Simulation summary

1. Sr2FeCrAsO3 (No. 129): r²SCAN shifted to the HSE06 gap refractive index in the long-wavelength limit 2.75, optical permittivity ε_opt 7.59, refractive index at 589 nm 3.37, optical anisotropy Δn in the long-wavelength limit 0.337, optical birefringence at 589 nm 0.676, direct optical absorption onset E_onset at 1 μm⁻¹ 1.29 eV
2. ordered HfSe1.5S0.5 (No. 31): r²SCAN+rVV10 shifted to the HSE06 gap refractive index in the long-wavelength limit 2.99, optical permittivity ε_opt 8.97, refractive index at 589 nm 3.76, optical anisotropy Δn in the long-wavelength limit 0.529, optical birefringence at 589 nm 1.130, direct optical absorption onset E_onset at 1 μm⁻¹ 2.19 eV